Computed values

At the vdW-DF3-opt1 level, trigonal Bi2SbTe3 in No. 164 (ε = -4.5% along [0001], all other strain components zero) (remark: doubtful) shows a strain energy of 13.77 meV atom⁻¹. At the CAM-B3LYP level, rhombohedral Bi2S2Se in No. 166 shows a calculated bandgap of 3.99 eV. According to r²SCAN, tetragonal Y2Mn3OsSi4 in No. 115 (remark: without LO-TO splitting) has a highest phonon wavenumber at q = 0 (without LO–TO splitting) of 389 cm⁻¹. At the HSE level, trigonal PbHfN2O8 in No. 147 shows an effective mass of electrons of 0.81 mₑ. At the r2SCAN+D3(BJ) level, C8H10N14O4 in P-1 (+1% biaxial strain in the (001) plane) shows a hole conductivity effective mass (directional harmonic mean) of 1.959 mₑ, a strain energy of 0.188 meV atom⁻¹ and an average in-plane normal stress (+ tensile, − compressive) of 0.284 GPa. According to PET-OMat-S (machine-learned potential), UPd2Al3 in P6/mmm (remark: not the ground state) has an elastic stiffness c44 of 67.39 GPa, a VRH Poisson's ratio of 0.277, a v_L (polycrystal) of 4.905 km/s, a transverse sound velocity v_t of the polycrystalline aggregate of 2.725 km/s and a Θ_D (elastic) of 346.8 K. According to vdW-DF3-opt1, orthorhombic PtCu in No. 59 has an electronic DOS in a window of about ±0.2 eV centered on the Fermi energy of 0.534 states/eV per atom and a mean magnitude of the group velocity on the Fermi surface of 5.518 10⁵ m/s. At the SevenNet-l3i5 (machine-learned potential) level, tetragonal SmSc2O4Cl in No. 123 shows an elastic stiffness c11 of 199.2 GPa, an elastic stiffness c12 of 69.68 GPa, an elastic stiffness c13 of 21.73 GPa, an elastic stiffness c33 of 111.6 GPa and an elastic stiffness c44 of -39.22 GPa. At the TM level, bcc Ag (at p = 2 GPa) shows an electronic DOS in a window of about ±0.2 eV centered on the Fermi energy of 0.280 states/eV per atom and a mean magnitude of the group velocity on the Fermi surface of 13.64 10⁵ m/s. According to PET-MAD-S 1.6 (machine-learned potential), rhombohedral HfZn3Ga3 in No. 166 has a B_0 of 84 GPa. According to DFT-LDA, tetragonal Cr5Cu in No. 123 has an electronic DOS in a window of about ±0.2 eV centered on the Fermi energy of 1.008 states/eV per atom. According to r2SCAN+rVV10, monoclinic C12H16CdN2S8 in No. 12 (+1.6% biaxial (010) strain at constant perpendicular cell length) (remark: doubtful) has a hole conductivity effective mass (directional harmonic mean) of 2.993 mₑ.